DFT results

trigonal VW$_{3}$CN$_{3}$ (P3m1), neutral missing C atom, 32 atoms per supercell, pure elements as reference | r2SCAN+SOC | formation energy 2.16 eV